DFT results

1. CdSbS2Br (space group No. 12), selenium substitutional on bromine, 25% Se: r2SCAN meta-GGA net spin moment of the cell 1 μB, largest spin moment on one atom 0.553 μB
2. WMo3Se4Te4 (space group P3m1), I substituting for Te (site 1 of 4), 1 in 12: optB88-vdW (remark: doubtful) net spin moment of the cell 0.000 μB, largest spin moment on one atom 0.000 μB
3. ordered AcOBr0.5Cl0.5 (space group No. 99), selenium substitutional on chlorine, 1 in 4: DFT (PBEsol) net spin moment of the cell 1 μB, largest spin moment on one atom 0.554 μB
4. InGaAl2N4 (space group Cm), neutral Ga vacancy (site 1 of 2), 32-atom cell: r2SCAN meta-GGA net spin moment of the cell 3 μB, largest spin moment on one atom 0.538 μB
5. CdZn5S6 (space group No. 156), neutral vacant zinc site (site 3 of 5), 36-atom cell: DFT (PBEsol) (remark: doubtful: the moment doesn't fit the electron count, so bands are partly filled on this k-mesh) net spin moment of the cell 0.704 μB, largest spin moment on one atom 0.070 μB
6. molybdenum disulfide, iron substitutional on molybdenum in a sheet, 1 in 12: DFT (PBEsol) (remark: doubtful) net spin moment of the cell 2 μB
7. Ga4Se3S (space group P3m1), neutral Ga vacancy (site 1 of 8), 48-atom cell: r²SCAN+D3(BJ) (remark: doubtful) net spin moment of the cell 0.129 μB, largest spin moment on one atom 0.026 μB
8. alpha-gallium oxide, zinc substitutional on gallium, 1 in 16: DFT (PBE) net spin moment of the cell 1 μB, largest spin moment on one atom 0.101 μB